First-principles data

Cl substituting for S in monoclinic Sc4SbS2 [P21/m] (site fraction 1/8) was studied in DFT-r2SCAN, where its energy of substitution equals 1.69 eV.
The (010) facet of orthorhombic Au4Ba3 [Immm] (t_film = 11.7 Å) was studied in DFT-r2SCAN, where its surface energy equals 0.60 J/m^2.